DFT results

Within HSEsol, tetragonal SnSi5Ge6 (space group P-4m2, tetragonal) is found to have a calculated bandgap energy of 0.79 eV.